Computed values

ScPtAgIn intermetallic (F-43m), (110) face, thickness t = 4.7 Å | PBEsol | density of states N(E) averaged over approximately E$_F$ ± 0.2 eV 0.784 states/eV per atom
Mo$_2$O$_2$Br$_3$Cl$_5$ (P1) | TM (remark: doubtful: it includes the strain energy of another functional's geometry) | ΔH$_f$ -1.1 eV/atom
AlSeI (C2/m), S atom occupying an I lattice site, 1/12 substitution | HSE06+D3(BJ) (remark: doubtful: the run may have ended in a false, metastable or unconverged electronic or spin state) | computed widest gap in the density of states around E$_F$ 1.805 eV | total spin moment per cell 0.980 μB | max. atomic spin moment m$_s$ 0.295 μB
La$_6$CSb$_2$, thin (111)-oriented layer, thickness ≈ 12 Å, indices referred to the ordered cell | HSE12s | computed band gap E$_g$ 0.0 eV
barium rhodium bismuth oxide Ba$_3$Rh$_2$BiO$_9$ (P-3m1) | TM | max. atomic spin moment m$_s$ 0.852 μB
Mn$_3$Fe$_2$Co$_2$ intermetallic (R3m), (11-20) face, thickness t = 4.8 Å | PBEsol (remark: doubtful) | magnetic moment 0.4 μB per atom
manganese tin carbide Mn$_3$SnC (Cmcm) | PBEsol | ΔH$_f$ 0.0 eV/atom
tantalum molybdenum selenide TaMo$_3$Se$_8$ (Pmm2) | rev-vdW-DF2 | density of states N(E) averaged over approximately E$_F$ ± 0.4 eV 0.319 states/eV per atom
Zr2IrCo (P4/mmm), Ti substituting for Zr, 1 in 16 | HSE06 (remark: not the ground state) | ΔE$_{sub}$ 0.2 eV
V$_2$W intermetallic (C2/m) | SevenNet-l3i5 (machine-learned potential) | polycrystalline shear modulus in the Voigt-Reuss-Hill approximation 64.42 GPa | E$_{VRH}$ 178.8 GPa | Poisson's ratio (Hill) 0.388 | polycrystalline P-wave velocity 5.638 km/s | polycrystalline transverse sound velocity 2.411 km/s | Debye temperature from elastic constants 334.4 K
sodium lithium lead sulfide NaLiPb$_2$S$_3$ (Cm) | PET-MAD-S 1.6 (machine-learned potential) | bulk modulus 24 GPa
Ba2V3O9 (P21), Sr substituting for Ba (10-fold site), 1 in 4 | PBEsol | ΔE$_{sub}$ 0.1 eV